First-principles data

Mn$_{4}$CuAl$_{5}$ (space group P4/mmm), neutral Cu vacancy defect, 40-atom supercell | r2SCAN | D(E) averaged from about 0.4 eV below to about 0.4 eV above E$_{F}$ 0.459 states/eV per atom | spin polarization near the Fermi level -27.38 % | cell spin magnetic moment 43.51 μ_B | highest spin magnetic moment among all atomic sites 2.991 μ_B
Ti$_{4}$TaCo$_{5}$(110) (space group P4/mmm), 8.2 Å slab | r2SCAN (remark: doubtful) | mean NN distance 2.499 Å | film thickness measured between the outermost atomic centers 6.506 Å | shortest interatomic contact 2.384 Å
Cd$_{2}$ZnS$_{2}$Te(010) (space group Imm2), 8.4 Å slab | SG4 | VBM depth below vacuum 5.02 eV
Ca$_{2}$RuH$_{6}$(111) (space group Fm$\bar{3}$m), 12.3 Å slab | HSE12s | theoretical band gap 4.06 eV
Sc2PbZrO6 (space group R3), neutral O vacancy (site 2 of 2), 30-atom cell | vdW-DF | theoretical maximum gap around the Fermi energy 1.751 eV | theoretical HOMO-LUMO gap 0.893 eV
Cs$_{2}$LiBi (space group Cmcm), Sn-for-Bi substitution, 1 in every 8 substituted | SevenNet-0+D3(BJ) (machine-learned potential) | substitution energy 0.85 eV
UO$_{2}$Cl, two-dimensional structure | r2SCAN | CBM depth below vacuum 5.88 eV
GaAl$_{3}$N$_{2}$P$_{2}$(010) (space group Cm), 5.2 Å slab | HSE06 | CBM depth below vacuum 3.53 eV
Co$_{4}$Pt$_{3}$Ni(010) (space group Immm), 7.5 Å slab | HISS (remark: doubtful: the cells may be in different spin or electronic states, so their differences needn't come from the stated change) | work function Φ 4.69 eV
Ba$_{2}$LuWO$_{6}$(110) (space group Fm$\bar{3}$m), 11.7 Å slab | r2SCAN | work function Φ 3.47 eV
KRbAsOF5 (space group Imm2) | revTPSS | theoretical band gap 3.95 eV
AgBr3Mn (space group C2/m) | PBEsol | unit-cell parameter a 6.894 Å | length of lattice vector b 11.97 Å | unit-cell parameter c 6.747 Å | conventional unit cell angle β 111.5 °